Computed values

V_O near the interface of orthorhombic Hf0.5Zr0.5O2 with its (100) face on amorphous Al2O3, 3-coordinated site (all Al) in amorphous Al2O3, 5.1 Å away from interface 2; r²SCAN (remark: one site in one model; a lower structure may be missing; the same calculation in HSE06 missed its lab check); effective correlation energy U_eff at charge state +1 0.04 eV
β-Ga2O3, interstitial C atom, q = +4, without phonon-carrier scattering, orientational average; HSE06 (partly with r2SCAN force constants) + T-matrix and Boltzmann transport (remark: the same calculation in r2SCAN missed its lab check on dopants that give free carriers; the defect's scattering is probably a little low; rough, as a distortion around the defect is nearly unstable); κ_lat(300 K) at a defect concentration of 1×10¹⁷ cm⁻³ 16.2 W m-1 K-1; phonon thermal conductivity at 300 K and a defect density of 1 × 10¹⁸ cm⁻³ 15.9 W m-1 K-1; k_L (300 K, defect conc. 1e19 cm⁻³) 14.1 W m-1 K-1; lattice thermal conductivity at 300 K for a defect concentration of 1 × 10²⁰ cm⁻³ 8.63 W m-1 K-1; lattice thermal conductivity at 300 K for a defect concentration of 1 × 10²¹ cm⁻³ 3.24 W m-1 K-1
Al1 N1, complex of interstitial N and interstitial N, charge +1, C1 symmetry, local vibrational mode: the 2nd highest of 3, shared by the defect's N and N; HSE06 at r2SCAN's lattice; harm. freq. 1309 cm^-1
diamond (C), complex of substitutional Be and substitutional Ge, charge -1, spin 1/2, about C3v symmetry, nucleus: C with 3 C at 1.51 to 1.52 Å and 1 Ge at 1.80 Å, 1.8 Å from the atom with the most spin, mean of 3 alike; DD-PBE0 on HSE06 geometries; isotropic HFCC for ¹³C 10.4 MHz; dipolar part of the ¹³C hyperfine interaction, (A∥ − A_iso)/2 2.94 MHz; spin density integrated over the atom's Voronoi cell 0.025 electrons
amorphous In-Zn oxide (In:Zn = 1:5), O atom (bonded to 2 In and 2 Zn; 3.92 Å from the defect) at interstitial H (charge +1; as a hydroxyl; nearest metals Zn at 2.3 Å, Zn at 2.4 Å, In at 2.5 Å, In at 2.7 Å and Zn at 2.9 Å); HSE06 on r2SCAN geometries (remark: such values missed their lab check; a learned potential made the glass); C_Q (e²qQ/h) of ¹⁷O -1.81 MHz
vacancy-compensated Tm-doped Pca2₁ Hf0.5Zr0.5O2, Tm on 6.25% of cation sites and vacancies on 1.56% of O sites, zero stress, single Hf15Zr15Tm2O63 SQS cell, homogeneous polarization switching with polar and spacer layers interchanged; HSE06 on r2SCAN+rVV10 geometries (remark: the band's highest image may be no saddle; 4f levels left out); calculated energy gap (at the transition state) 5.26 eV
a-GaZnO (Ga:Zn = 1:1), Ga atom (neighbours O at 1.81, 1.88, 1.92, 2.04 and 2.08 Å; nearest metal Ga at 2.88 Å; 4.88 Å from the defect) at an O vacancy (charge +1; the missing O was bonded to 2 Ga and 1 Zn; nearest metals Ga at 1.6 Å, Ga at 2.0 Å, Zn at 2.4 Å, Zn at 3.1 Å and Zn at 3.2 Å); r²SCAN (remark: a learned potential made the glass; this form is never the stable one in HSE06); local s spin magnetization inside the PAW sphere 0.002 electrons; atomic p spin population (PAW sphere) 0.003 electrons; l = 2 spin population in the atom's PAW augmentation sphere 0.002 electrons
α-cristobalite SiO2(101) at a hydroxyl coverage of 4.9 nm⁻² (one OH per silanol Si), reaction O-GaMe2* + tBuOH → O-GaMe(OtBu)* + CH4 (co-reactant's ligand exchange; following O-H* + GaMe3 → O-GaMe2* + CH4; the grafted Ga is bonded to one O and one OH of the surface), slab area 1.63 nm² per cell; r2SCAN+rVV10 (remark: not checked against measurements); E_ads before reaction (negative = bound) -1.08 eV; overall reaction energy ΔE (isolated reactants → isolated products) -0.69 eV; ΔE_rxn (separated reactants → separated products, best site found) -1.30 eV; reaction energy ΔE_r before product desorption, referenced to the separated reactants -0.98 eV; energy cost of releasing the product molecule from the surface into the gas phase 0.29 eV
the reaction SiH(CH3)3* → Si(CH3)3* + H* on Mo(110) precovered with 2.3 (Cp) per nm², 1.75 nm² cell; RPBE//rev-vdW-DF2 (remark: the clean surface's value is doubtful; the clean surface's cell may differ in width); E_TS(covered) − E_TS(clean), both relative to the gas phase 0.09 eV
a-InGaO (In:Ga = 3:1), O atom (bonded to 3 In and 1 Ga; 2.45 Å from the defect) at an O vacancy (charge +2; the missing O was bonded to 2 In and 2 Ga; nearest metals Ga at 2.0 Å, Ga at 2.1 Å, In at 2.6 Å, In at 2.7 Å and In at 3.6 Å); LAK on r2SCAN geometries (remark: such values missed their lab check; a learned potential made the glass); C_Q (e²qQ/h) of ¹⁷O 2.70 MHz
a-GaZnO (Ga:Zn = 2:1), O atom (bonded to 3 Ga; 2.76 Å from the defect) at an O vacancy holding two H (charge +2; as one H on metal and a hydroxyl; the missing O was bonded to 2 Ga and 2 Zn; nearest metals Ga at 1.7 Å, Ga at 2.3 Å, Zn at 2.4 Å, Zn at 2.5 Å and Ga at 3.5 Å); LAK on r2SCAN geometries (remark: such values missed their lab check; a learned potential made the glass); C_Q (e²qQ/h) of ¹⁷O 2.51 MHz
a-In–Ga–Zn–O with cation ratio In:Ga:Zn = 2:3:1, O atom (bonded to 1 In and 2 Ga; 3.52 Å from the defect) at an O vacancy holding one H (charge -1; as H on metal; the missing O was bonded to 1 In and 2 Ga; nearest metals In at 1.8 Å, Ga at 1.8 Å, Ga at 2.4 Å, Zn at 2.8 Å and In at 2.9 Å); LAK on r2SCAN geometries (remark: such values missed their lab check; a learned potential made the glass; metals trap two of the electrons, and in HSE06 such forms are almost never as stable as charge +1); C_Q (e²qQ/h) of ¹⁷O 5.43 MHz
polar orthorhombic (Pca21) Hf0.5Zr0.5O2 with Ga on 3.12% of the cation sites and P on 3.12% of the cation sites, stress-free, one quasi-random Hf15Zr15GaPO64 cell, uniform polarization reversal with oxygen crossing the cation planes, through Pbcm; r2SCAN+rVV10; average anion displacement during polarization switching, measured against the cations 0.787 Å; effective anion charge averaged over the switching path -2.05 e
Ir(111), with a quarter layer of O in fcc hollows (2×2), C atom (bonded to 3 H and O; one of 4 alike) of intact adsorbed Ti(OMe)4, coverage 0.98 per nm²; r2SCAN ΔSCF on r2SCAN+rVV10 geometries (remark: its lab check passed, but had no case like this; a bond of the surface opens); C 1s binding energy (referenced to the Fermi level, calibrated to one measured line) 285.29 eV
diffusion of the pair of substitutional Ag and a vacancy on Ru sites along the Σ3 (112)[1-10] symmetric tilt grain boundary in CsCl-type RuAl; r²SCAN (remark: not checked against measurements; a path might leave an antisite behind); migration barrier E_m, [11-1] direction 3.21 eV; lowest-direction migration energy relative to bulk 0.27 eV; migration barrier in the easiest direction minus the bulk's, plus the segregation energy -0.39 eV
α-Al2O3 (space group R-3c), Hf on Al's site next to Zn on Al's site, charge +1, spin 1/2, about C1 symmetry, nucleus: Zn with 6 O at 1.91 to 2.19 Å, part of the defect, 1.95 Å from the atom with the most spin; HSE06 (remark: HSE06, which gave the structure, may spread the hole too far; the isotropic part lacks core polarization); principal component of A(⁶⁷Zn) with the smallest absolute value -37.2 MHz; intermediate-magnitude principal value of the ⁶⁷Zn hyperfine tensor -79.9 MHz; largest-magnitude principal value of the ⁶⁷Zn hyperfine tensor -88.1 MHz